First-principles data

Calculations on the Co$_2$Ge$_2$La$_2$N(0 1 0) surface (C2/m) (slab thickness = 5.9 Å) with r2SCAN yield a surface energy of 1.5 J/m².